* the gas-phase dissociative electron attachment e⁻ + AlMe2(NHMe) → AlMe(NHMe) + CH3⁻: ωB97M-V//ωB97X-D3(BJ) (remark: not checked against measurements) thermochemical threshold energy at 0 K 3.63 eV
* electron-impact dissociative attachment of ZrF4(PH3) gas forming ZrF3(PH3) and F⁻: PBE0-D3(BJ)//ωB97X-D3(BJ) (remark: not checked against measurements) thermochemical threshold energy at 0 K 3.30 eV
* gas-phase dissociative ionization e⁻ + Si(NMe2)2(OiPr) → Si(NMe2)2⁺ + OiPr + 2 e⁻: B2GP-PLYP-D3(BJ)//ωB97X-D3(BJ) (remark: not checked against measurements) thermochemical threshold energy at 0 K 10.42 eV
* the gas-phase ion-pair formation e⁻ + Al(CH2tBu)Cl2 → AlCl2⁻ + CH2tBu⁺ (rearranged) + e⁻: B2GP-PLYP-D3(BJ)//ωB97X-D3(BJ) (remark: not checked against measurements) thermochemical threshold energy at 0 K 7.59 eV
* I⁻ + AsO⁺ ion-pair channel of gas-phase AsOI under electron impact: B2GP-PLYP-D3(BJ)//ωB97X-D3(BJ) (remark: not checked against measurements) thermochemical threshold energy at 0 K 7.52 eV
* the gas-phase dissociative ionization e⁻ + SiMeCl → SiCl + CH3⁺ + 2 e⁻: PBE0-D3(BJ)//ωB97X-D3(BJ) (remark: not checked against measurements) thermochemical threshold energy at 0 K 13.03 eV
* dissociative electron attachment to gas-phase AlF3(THF) yielding F and AlF2(THF)⁻ as a loosely bound ion–neutral complex, thf: tetrahydrofuran: ωB97M-V//ωB97X-D3(BJ) (remark: not checked against measurements) thermochemical threshold energy at 0 K 5.88 eV
* gas-phase ion-pair formation e⁻ + Et2S2 → CH3CH2S⁺ (rearranged) + CH3CH2S⁻ + e⁻, parent molecule: diethyl disulfide: CCSD(T)//ωB97X-D3(BJ) (remark: not checked against measurements) thermochemical threshold energy at 0 K 8.07 eV
* the gas-phase dissociative ionization e⁻ + NiFCl → NiF⁺ + Cl + 2 e⁻: r2SCAN-D4//ωB97X-D3(BJ) (remark: not checked against measurements) thermochemical threshold energy at 0 K 13.68 eV
* the gas-phase dissociative electron attachment e⁻ + SOI2 → SI2 + O⁻: B2GP-PLYP-D3(BJ)//ωB97X-D3(BJ) (remark: not checked against measurements) thermochemical threshold energy at 0 K 2.45 eV
* gas-phase dissociative electron attachment e⁻ + Ru(acac)2(CO)2 → Ru(acac)(CO)2⁻ + acac, acac: acetylacetonato: B2GP-PLYP-D3(BJ)//ωB97X-D3(BJ) (remark: not checked against measurements) thermochemical threshold energy at 0 K 0.85 eV
* gas-phase dissociative electron attachment e⁻ + Ta(tBu)F4 → Ta(tBu)F3⁻ + F: PBE0-D3(BJ)//ωB97X-D3(BJ) (remark: not checked against measurements) thermochemical threshold energy at 0 K 5.01 eV